DFT results

Calculations on BaBiS₃ [Pm-3m, #221] with TM yield a volume per atom of 27.8 Å3/atom.